Simulation summary

vapor-phase conversion of Al(CH₃)₂Cl and SiH₂Cl₂ into AlH(CH₃)Cl and SiHCl₂CH₃ by exchange of ligands
functional: transition-state theory with Eckart tunneling on r2SCAN-D4//ωB97X-D3(BJ)
remark: not checked against measurements
log10 of the high-pressure-limit rate constant (cm³ molecule⁻¹ s⁻¹) at 100 °C: -25.5
log10 of the high-pressure-limit rate constant (cm³ molecule⁻¹ s⁻¹) at 200 °C: -23.4
log10 of the high-pressure-limit rate constant (cm³ molecule⁻¹ s⁻¹) at 300 °C: -22.1
log10 of the high-pressure-limit rate constant (cm³ molecule⁻¹ s⁻¹) at 400 °C: -21.1